Calculated properties

Cr₅O₈ in #2
functional: r²SCAN
ρ: 5.11 g cm⁻³

Fe4Co2B3 in I4/mcm
functional: r²SCAN
ρ: 7.70 g cm⁻³
energy relative to competing phases: 34 meV per atom
cohesion energy: 5.41 eV atom⁻¹
DOS at EF: 0.59 per eV per atom

SrBeGe₂S₆ in #140
functional: r²SCAN
ρ: 3.01 g cm⁻³
energy relative to competing phases: 2 meV per atom
cohesion energy: 4.10 eV atom⁻¹

Ca2Ni3Si5 in Ibam
functional: r²SCAN
ρ: 4.35 g cm⁻³
energy relative to competing phases: -13 meV per atom
cohesion energy: 4.74 eV atom⁻¹
DOS at EF: 0.33 per eV per atom

tetragonal SrHfO₃
functional: r²SCAN
ρ: 7.63 g cm⁻³
energy relative to competing phases: 7 meV per atom
cohesion energy: 6.98 eV atom⁻¹
observed: SrHfO3 (orthorhombic perovskite, Pnma): density 7.6 g/cm³

MnFeB in #69
functional: r²SCAN
ρ: 7.22 g cm⁻³
energy relative to competing phases: 91 meV per atom
cohesion energy: 4.92 eV atom⁻¹
DOS at EF: 0.75 per eV per atom

La(CN₂)Br in #11
functional: r²SCAN
ρ: 5.04 g cm⁻³
energy relative to competing phases: -33 meV per atom
cohesion energy: 5.81 eV atom⁻¹

Sr₄Ir₅Sn₃ in #38, spin polarisation off
functional: r²SCAN
ρ: 10.43 g cm⁻³
cohesion energy: 4.78 eV atom⁻¹
DOS at EF: 0.57 per eV per atom

Pb7Th3Si6O25 in P3
functional: r²SCAN
ρ: 7.37 g cm⁻³
cohesion energy: 6.00 eV atom⁻¹

Na₃Cd₂IrO₆ in #12
functional: r²SCAN
ρ: 6.53 g cm⁻³
energy relative to competing phases: -71 meV per atom
cohesion energy: 3.84 eV atom⁻¹

Al₃PSe₃ in #9
functional: r²SCAN
ρ: 3.52 g cm⁻³
energy relative to competing phases: 14 meV per atom
cohesion energy: 4.02 eV atom⁻¹

Ba₄NI₅ in #23
functional: r2SCAN+rVV10
ρ: 4.44 g cm⁻³
energy relative to competing phases: 36 meV per atom
cohesion energy: 3.88 eV atom⁻¹

Gd₂In in #194
functional: r2SCAN+rVV10
ρ: 8.38 g cm⁻³
energy relative to competing phases: -22 meV per atom
cohesion energy: 4.24 eV atom⁻¹
DOS at EF: 0.83 per eV per atom

rhombohedral perovskite BiAlO₃
functional: r²SCAN
ρ: 8.49 g cm⁻³
energy relative to competing phases: 52 meV per atom
cohesion energy: 5.13 eV atom⁻¹
observed: density 8.201 g/cm³ (perovskite, from unit-cell volume)

Li₂MnSeS in #24
functional: r²SCAN
ρ: 3.02 g cm⁻³
energy relative to competing phases: 42 meV per atom
cohesion energy: 3.64 eV atom⁻¹

vaesite (NiS₂)
functional: r2SCAN+rVV10
ρ: 4.48 g cm⁻³
energy relative to competing phases: -62 meV per atom
cohesion energy: 4.15 eV atom⁻¹
observed: density 4.47 g/cm³ (vaesite, from X-ray cell)

PtPoO₄ in #60
functional: r2SCAN+rVV10
ρ: 10.52 g cm⁻³
energy relative to competing phases: 42 meV per atom
cohesion energy: 4.20 eV atom⁻¹

Cs₂CuF₆ in #139
functional: GGA-PBE
ρ: 3.84 g cm⁻³
energy relative to competing phases: -74 meV per atom
cohesion energy: 3.32 eV atom⁻¹

BaCdS2 in R-3m
functional: r²SCAN
ρ: 5.02 g cm⁻³
energy relative to competing phases: 140 meV per atom
cohesion energy: 3.75 eV atom⁻¹

LiV₂O₄ spinel
functional: r2SCAN+U
ρ: 4.11 g cm⁻³
energy relative to competing phases: 23 meV per atom
DOS at EF: 0.07 per eV per atom

Tl₂Pt₃O₄ in #139
functional: rev-vdW-DF2
ρ: 10.15 g cm⁻³
energy relative to competing phases: 414 meV per atom

Mg₂Ni₃CoO₆ in #12
functional: r2SCAN+U
ρ: 5.66 g cm⁻³
energy relative to competing phases: 6 meV per atom

TiVNi2Si2 in P21/m, no spin
functional: r²SCAN
ρ: 6.06 g cm⁻³
cohesion energy: 5.40 eV atom⁻¹
DOS at EF: 0.723 per eV per atom

Tl2TeBr6 in P4/mnc
functional: r2SCAN+rVV10
ρ: 5.78 g cm⁻³
energy relative to competing phases: -38 meV per atom
cohesion energy: 2.45 eV atom⁻¹